First-principles data

* Pd<sub>2</sub>B (space group Pnma): DFT-r2SCAN energy of formation -0.1 eV/atom
* NbGa<sub>5</sub> (space group P4/mmm): DFT-PBE density 7.03 g/cm³, energy above competing phases 69 meV/atom, cohesive energy 3.48 eV/atom, states at Fermi level 0.43 per eV per atom
* CuPS (space group Imm2): DFT-r2SCAN density 4.08 g/cm³, cohesive energy 3.68 eV/atom
* La2Ti2O7 (space group Cmc21): DFT-r2SCAN calculated least direct gap 3.43 eV; vs experimental value: La2Ti2O7 (monoclinic perovskite, P21): band gap = 3.8 eV
* brizziite (NaSbO<sub>3</sub>): DFT-HSE06 calculated least direct gap 4.58 eV; vs experimental value: band gap = 3.6 eV (ilmenite)
* LaBi<sub>3</sub>O<sub>2</sub>S<sub>4</sub> (space group Pmma): DFT-PBE net moment 0.0 μB/atom
* AlCrF<sub>6</sub> (space group R-3): r2SCAN+U volume 11 Å³/atom
* Mn2Ni6H (space group Fm-3m), transition: Curie: PBE linear response Curie-Weiss temperature by linear response 982 K